We ran r2SCAN+rVV10 on Sn2Y2O5S2 (space group I4/mmm) and found that its formation energy from the elements is -2.36 eV atom⁻¹.

When Au2HfSc (space group Fm-3m) is calculated with revTPSS, the formation energy from the elements is -0.58 eV atom⁻¹.

When HfGeVN4 (space group P4122) is calculated with r2SCAN, the formation energy from the elements is -0.95 eV atom⁻¹.

We ran r2SCAN on KLaPt2O6 (space group Pmn21) and found that its formation energy from the elements is -1.48 eV atom⁻¹.